Simulation summary

Q: What does r2SCAN give for Pd₃Sn₄Sr₂Zn (P-4m2)?
A: The mean atomic volume is 23.4 Å^3/atom.